co-substituted orthorhombic Hf0.5Zr0.5O2 (space group Pbcn, No. 60) with 3.12% Al occupancy of the cation sites and 1.56% H occupancy of the anion sites, zero pressure, one Zr16Hf15AlO63H SQS; r2SCAN+rVV10; effective coordination number of O 2.9; mean bond length of O 2.079 Å; effective coordination number of H 2.7; mean bond length of H 2.208 Å